Simulation summary

Q: What does r²SCAN give for Cu self-diffusion along the Σ7 (321)[-111] symmetric tilt grain boundary in fcc Cu (remark: this method missed its lab check)?
A: The diffusion activation energy along [-111], including any defect formation is 0.90 eV, the diffusion activation energy along [1-45], including any defect formation is 0.90 eV and the activation energy difference relative to bulk diffusion, along the easiest direction is -1.06 eV.